Crystal & Space group & Case & Method & Volume [Å³/atom] \\
\hline
Bi$_2$Sn$_2$InTl & Pm & superlattice, 1/1 stacking & DFT (LDA) & 28.1 \\